Simulation summary

| formula | space group | system | theory | remark | result |
|---|---|---|---|---|---|
| W (tungsten) | Im-3m | randomly distributed Si_W substitutional defects, 6.0 defects per 100 lattice sites | GGA-PBEsol | - | root-mean-square displacement of the atoms from their lattice sites 0.02 Å; largest principal strain against the perfect crystal at equal volume (in any cell, uncertain by up to 2 points) 0.1 % |
| IrAl | Pm-3m | randomly placed interstitial N atoms, 6.1 per 100 lattice sites, begun on the site that a DFT search chose | GGA-PBEsol | the interstitials may not be on their most stable site; many interstitials left their starting site; a cell changed shape, which a film might not allow; not fully relaxed | root-mean-square displacement of the atoms from their lattice sites 0.19 Å; largest principal strain against the perfect crystal at equal volume (in any cell, uncertain by up to 2 points) 3.7 %; mean number of Al neighbors of an interstitial 2.8; mean number of Ir neighbors of an interstitial 2.2 |
| HfSi | Pnma | randomly placed Hf vacancies, 6.2 per 100 lattice sites, or 12% of the Hf sites | GGA-PBEsol | - | root-mean-square displacement of the atoms from their lattice sites 0.08 Å; largest principal strain against the perfect crystal at equal volume (in any cell, uncertain by up to 2 points) 1.8 % |
| RhAl (rhodium aluminide) | Pm-3m | randomly distributed Cu_Al substitutional defects, 6.1 defects per 100 lattice sites, i.e. 12% of the Al sublattice | GGA-PBEsol | - | root-mean-square displacement of the atoms from their lattice sites 0.03 Å; largest principal strain against the perfect crystal at equal volume (in any cell, uncertain by up to 2 points) 0.1 % |
| RhSi (rhodium silicide) | Pnma | atomic site-swapping disorder, long-range order parameter S = 0.76, with 1 fully ordered and 0 fully disordered | GGA-PBEsol | the lattice partly rebuilt itself on relaxing; a cell changed shape, which a film might not allow | root-mean-square displacement of the atoms from their lattice sites 0.58 Å; largest principal strain against the perfect crystal at equal volume (in any cell, uncertain by up to 2 points) 7.2 % |
| Rh (metallic rhodium) | Fm-3m | randomly distributed Al_Rh substitutional defects, 2.9 defects per 100 lattice sites | GGA-PBEsol | - | root-mean-square displacement of the atoms from their lattice sites 0.01 Å; largest principal strain against the perfect crystal at equal volume (in any cell, uncertain by up to 2 points) 0.1 % |
| Mo2N | I41/amd | randomly placed N vacancies, 6.2 per 100 lattice sites, or 19% of the N sites | GGA-PBEsol | the perfect host distorts too; even the perfect host changes shape in PBEsol, so it may not keep this structure | root-mean-square displacement of the atoms from their lattice sites 0.08 Å; largest principal strain against the perfect crystal at equal volume (in any cell, uncertain by up to 2 points) 2.1 % |
| OsAl | Pm-3m | atomic site-swapping disorder, long-range order parameter S = 0.75, with 1 fully ordered and 0 fully disordered | GGA-PBEsol | - | root-mean-square displacement of the atoms from their lattice sites 0.13 Å; largest principal strain against the perfect crystal at equal volume (in any cell, uncertain by up to 2 points) 0.7 % |
| HfN (hafnium mononitride) | Fm-3m | randomly distributed S_N substitutional defects, 2.9 defects per 100 lattice sites, i.e. 6% of the N sublattice | GGA-PBEsol | - | root-mean-square displacement of the atoms from their lattice sites 0.08 Å; largest principal strain against the perfect crystal at equal volume (in any cell, uncertain by up to 2 points) 0.3 % |
| Cu (copper) | Fm-3m | randomly distributed P_Cu substitutional defects, 2.9 defects per 100 lattice sites | GGA-PBEsol | - | root-mean-square displacement of the atoms from their lattice sites 0.03 Å; largest principal strain against the perfect crystal at equal volume (in any cell, uncertain by up to 2 points) 0.8 % |
| VSi2 | P6222 | randomly placed V atoms on Si sites, 12.2 per 100 lattice sites, or 18% of the Si sites | GGA-PBEsol | - | root-mean-square displacement of the atoms from their lattice sites 0.09 Å; largest principal strain against the perfect crystal at equal volume (in any cell, uncertain by up to 2 points) 1.4 % |
| Ta (tantalum metal) | Im-3m | randomly distributed N interstitials, 12.0 defects per 100 lattice sites | GGA-PBEsol | - | root-mean-square displacement of the atoms from their lattice sites 0.22 Å; largest principal strain against the perfect crystal at equal volume (in any cell, uncertain by up to 2 points) 2.3 %; mean number of Ta neighbors of an interstitial 6 |
| WSi₂ (tungsten disilicide) | I4/mmm | randomly distributed Ge_Si substitutional defects, 3.2 defects per 100 lattice sites, i.e. 5% of the Si sublattice | GGA-PBEsol | - | root-mean-square displacement of the atoms from their lattice sites 0.02 Å; largest principal strain against the perfect crystal at equal volume (in any cell, uncertain by up to 2 points) 0.1 % |
| W₂N (ditungsten nitride) | I4₁/amd | randomly distributed Cl_N substitutional defects, 12.0 defects per 100 lattice sites, i.e. 36% of the N sublattice | GGA-PBEsol | the lattice partly rebuilt itself on relaxing; a cell changed shape, which a film might not allow; not fully relaxed | root-mean-square displacement of the atoms from their lattice sites 0.83 Å; largest principal strain against the perfect crystal at equal volume (in any cell, uncertain by up to 2 points) 12.3 % |
| Al₃Lu | Pm-3m | randomly distributed Al_Lu substitutional defects, 5.8 defects per 100 lattice sites, i.e. 23% of the Lu sublattice | GGA-PBEsol | - | root-mean-square displacement of the atoms from their lattice sites 0.06 Å; largest principal strain against the perfect crystal at equal volume (in any cell, uncertain by up to 2 points) 0.1 % |
| YAl | Cmcm | atomic site-swapping disorder, long-range order parameter S = 0.00, with 1 fully ordered and 0 fully disordered | GGA-PBEsol | even the perfect host changes shape in PBEsol, so it may not keep this structure; the lattice partly rebuilt itself on relaxing; a cell changed shape, which a film might not allow | root-mean-square displacement of the atoms from their lattice sites 1.5 Å; largest principal strain against the perfect crystal at equal volume (in any cell, uncertain by up to 2 points) 18.8 % |
| Re2Al | I4/mmm | randomly placed Re vacancies, 6.2 per 100 lattice sites, or 9% of the Re sites | GGA-PBEsol | - | root-mean-square displacement of the atoms from their lattice sites 0.10 Å; largest principal strain against the perfect crystal at equal volume (in any cell, uncertain by up to 2 points) 2.2 % |
| AuAl | P2₁/m | randomly distributed Al_Au substitutional defects, 6.0 defects per 100 lattice sites, i.e. 12% of the Au sublattice | GGA-PBEsol | the perfect host distorts too; a cell changed shape, which a film might not allow | root-mean-square displacement of the atoms from their lattice sites 0.17 Å; largest principal strain against the perfect crystal at equal volume (in any cell, uncertain by up to 2 points) 4.5 % |
| AuAl2 | Fm-3m | randomly placed Al vacancies, 5.8 per 100 lattice sites, or 9% of the Al sites | GGA-PBEsol | - | root-mean-square displacement of the atoms from their lattice sites 0.05 Å; largest principal strain against the perfect crystal at equal volume (in any cell, uncertain by up to 2 points) 0.8 % |
| NiSi | Pnma | antisite disorder, long-range order parameter 0.75, where 1 is ordered and 0 random | GGA-PBEsol | the lattice partly rebuilt itself on relaxing; a cell changed shape, which a film might not allow; not fully relaxed | root-mean-square displacement of the atoms from their lattice sites 0.48 Å; largest principal strain against the perfect crystal at equal volume (in any cell, uncertain by up to 2 points) 10.2 % |
| Mo₃Si (trimolybdenum silicide) | Pm-3n | random distribution of silicon vacancies, 6.2 defects per 100 lattice sites, i.e. 25% of the Si sublattice | GGA-PBEsol | - | root-mean-square displacement of the atoms from their lattice sites 0.04 Å; largest principal strain against the perfect crystal at equal volume (in any cell, uncertain by up to 2 points) 0.1 % |
| CoSi2 | Fm-3m | randomly placed interstitial O atoms, 2.9 per 100 lattice sites | GGA-PBEsol | - | root-mean-square displacement of the atoms from their lattice sites 0.10 Å; largest principal strain against the perfect crystal at equal volume (in any cell, uncertain by up to 2 points) 0.7 %; mean number of Si neighbors of an interstitial 2; mean number of Co neighbors of an interstitial 2 |
| CoSi | P213 | randomly placed P atoms on Si sites, 6.2 per 100 lattice sites, or 12% of the Si sites | GGA-PBEsol | - | root-mean-square displacement of the atoms from their lattice sites 0.04 Å; largest principal strain against the perfect crystal at equal volume (in any cell, uncertain by up to 2 points) 0.2 % |
| TaC (tantalum monocarbide) | Fm-3m | randomly distributed Si_Ta substitutional defects, 12.0 defects per 100 lattice sites, i.e. 24% of the Ta sublattice | GGA-PBEsol | - | root-mean-square displacement of the atoms from their lattice sites 0.11 Å; largest principal strain against the perfect crystal at equal volume (in any cell, uncertain by up to 2 points) 0.3 % |